{"compound": "Co2OS", "space_group": "P-6m2", "system": "2.5 GPa", "method": "GGA-PBEsol", "mean Fermi velocity ⟨v_F⟩ [10⁵ m/s]": 1.921}
{"compound": "LuTl3", "space_group": "Pm-3m", "method": "WC", "mean Fermi velocity ⟨v_F⟩ [10⁵ m/s]": 7.561}